| Crystal | System | Method | Remark | Result |
|---|---|---|---|---|
| SiO<sub>2</sub>(101) (α-cristobalite, 4.9 Cl/nm²) | etch step (*O)3SiCl + Cl2(g) → (*O)2SiCl2 + *OCl (Cl2 breaking the Si-O back bond), periodic slab with a lateral area of 1.63 nm² | HSE06-D3(BJ)//r2SCAN+rVV10 with a ωB97M-V cluster correction | r2SCAN+rVV10 missed its lab check on barriers; a lower path may exist | activation barrier relative to the adsorbed reactants 3.62 eV; energy of the transition state with respect to the infinitely separated reactants 3.34 eV; E<sub>a</sub>,rev 1.11 eV; ΔE‡_overall (maximum of E<sub>j</sub> − E<sub>i</sub> with state j after state i) 3.62 eV |
| bare a-Al<sub>2</sub>O<sub>3</sub> | etch step (*Br)(*O)(*OH)2AlBr2 → the surface without it + AlBr3(g) (AlBr3 leaving; once the site has reacted with 3 HBr), at the Al that starts bonded to O at 1.86, O at 1.92, O at 1.96, Br at 2.42, Br at 2.60 and Br at 2.65 Å, whose 1.92 Å bond breaks, whose 1.86 Å bond breaks, whose 1.96 Å bond breaks, 1.11 nm² cell | RPBE//r2SCAN+rVV10 | not checked against measurements; one patch of a glass that a learned potential made; the products lie above the transition state; the saddle covers only part of the step; the saddle may be that of another motion | reaction barrier height 0.40 eV; overall activation barrier including desorption (largest uphill energy difference from any state to a later one) 0.94 eV |
| (0001) surface of β-Si<sub>3</sub>N<sub>4</sub> covered with 6.0 F/nm² and 6.0 NH/nm² | etch step (*N)2(*NH)SiF + Cl(g) → (*N)2SiClF + *NH• (Cl• breaking the Si-N back bond (to *NH), from the Si side), lateral cell area of 1.50 nm² | HSE06-D3(BJ)//r2SCAN+rVV10 with a CCSD(T) cluster correction | this method missed its lab check on barriers; a higher saddle may lie on the way; a lower path may exist; any barrier to the etchant's arrival is left out; semilocal DFT tends to lower or remove radicals' barriers; the gas has taken charge in one state, which semilocal DFT tends to put too low; the saddle covers only a later part of the step; the saddle may be that of another motion | activation barrier relative to the adsorbed state 4.38 eV; maximum energy climb along the reaction path, from any state to a later one 4.41 eV |
| otherwise H-covered Si(110) | reaction CH3* + H* → CH4(g) (recombinative desorption) at two top atoms that face each other across a trough (Si-CH3 and Si-H), 1.25 nm² cell | HSE06-D3(BJ)//r2SCAN+rVV10 | r2SCAN+rVV10 missed its lab check on barriers | reaction barrier referenced to the starting point of the path 2.97 eV; barrier for the back reaction of the adsorbed products 1.05 eV |
| SH,H-co-terminated Ge(100)-(2×1), one SH and one H per dimer, with same-side placement of every SH in the row | etch step (*Ge)2(*GeH)Ge(SH) + HF(g) → (*Ge)2GeF(SH) + *GeH2 (HF breaking the Ge-Ge dimer bond), initial-state site: d(Ge–S) = 2.26 Å, d(Ge–Ge) = 2.45, 2.46, 2.50 Å, cell area 1.28 nm² | rev-vdW-DF2//r2SCAN+rVV10 | r2SCAN+rVV10 missed its lab check on barriers | activation barrier relative to the adsorbed state 1.41 eV; E<sub>TS</sub> − E<sub>separated</sub> reactants 0.96 eV; reverse reaction barrier 1.22 eV |
| bare InP(110) | etch step SF6(g) → 2 F (each on 1 In) + SF4 (near the surface, with no covalent bond to it) (SF6 breaking its S-F bond), 1.47 nm² cell | RPBE//r2SCAN+rVV10 | not checked against measurements; a spin crossing wasn't calculated | activation barrier relative to the adsorbed state 0.59 eV; E<sub>TS</sub> − E<sub>separated</sub> reactants 0.78 eV; maximum energy climb along the reaction path, from any state to a later one 0.78 eV |
| Si(111)-2×2 with adatoms, otherwise clean | reaction F* + H* → HF(g) (recombinative desorption) at an adatom and the nearest rest atom (Si-F and Ge-H), 1.54 nm² slab cell | r2SCAN+rVV10 | this method missed its lab check on barriers | forward activation energy 2.53 eV; barrier for the back reaction of the adsorbed products 0.37 eV |